* monoclinic Fe₂O₃ (No. 15): DFT-HSE06 calculated band gap 2.78 eV [experiment: Fe2O3 (α, corundum type, R-3c): band gap = 2.1 eV]